First-principles data

1. intermetallic Hf<sub>2</sub>NbNi [P4/mmm, tetragonal]: DFT (r2SCAN) Hf 5d projected DOS at the Fermi level (states/eV per Hf atom) 0.84, Nb 4d projected DOS at the Fermi level (states/eV per Nb atom) 0.85, Ni 3d projected DOS at the Fermi level (states/eV per Ni atom) 0.41
2. TiTaCAs [P6<sub>3</sub>mc, hexagonal]: DFT (r2SCAN) Ti 3d projected DOS at the Fermi level (states/eV per Ti atom) 0.38, Ta 5d projected DOS at the Fermi level (states/eV per Ta atom) 0.31, C 2p projected DOS at the Fermi level (states/eV per C atom) 0.032, As 4s projected DOS at the Fermi level (states/eV per As atom) 0.008, As 4p projected DOS at the Fermi level (states/eV per As atom) 0.050